First-principles data

## (010) Be2MgSe3 surface (space group Cc), 5.8 Å thin film
revTPSS results
conduction band minimum below the vacuum level: 3.19 eV

## (100) AsCaLi surface (space group P4/nmm), 10.5 Å thin film
HISS results
conduction band minimum below the vacuum level: 1.78 eV

## (010) Al2GeMgO6 surface (space group C2/c), 10.2 Å thin film
HSE06 hybrid DFT results
conduction band minimum below the vacuum level: 3.24 eV

## Bi4Sb2Se4Te5 (space group Cm), free-standing 2D crystal, 2 ML
r2SCAN+rVV10 results
remark: doubtful
conduction band minimum below the vacuum level: 4.58 eV

## (110) Cl6Fr2Ni surface (space group Fm-3m), 3.6 Å thin film
r2SCAN meta-GGA results
conduction band minimum below the vacuum level: 5.52 eV

## (010) GdO2 surface (space group C2/m), 5.8 Å thin film
DFT (PBEsol) results
conduction band minimum below the vacuum level: 1.94 eV

## (100) NbO4Ti surface (space group Pmma), 3.9 Å thin film
HSE06 hybrid DFT results
remark: doubtful
conduction band minimum below the vacuum level: 3.55 eV

## (001) α-dirubidium telluride surface (space group Pnma), 10.9 Å thin film
HSE12s+SOC results
conduction band minimum below the vacuum level: 1.33 eV
experimental value: Rb2Te (phase not stated): electron affinity 0.5 eV